Calculated properties

formula & symmetry & case & method & remark & result \\
\hline
TiSi & Pnma & F_{i}, most stable site, F next to 4 Ti and 4 Si, F taken from F2 gas & RPBE on rescaled r2SCAN geometries & not checked against measurements & heat of solution without zero-point correction -0.07 eV; E_sol incl. r2SCAN ZPE -0.03 eV \\
cleavage of the Si–H bond in the SiGe cluster model SiH(GeH3)F-H by aqueous F⁻ & - & 3 further explicit waters, etchant at 1 mol/L, associative path & ωB97M-V/SMD//B3LYP-D4 & this method missed its lab check; the change with temperature is unreliable & maximum Gibbs energy rise from the reactants or any minimum to a later transition state at 80 °C 105.0 kJ/mol; log10(k_Eyring/s⁻¹) per bond at 80 °C with 1 mol/L etchant -2.7 \\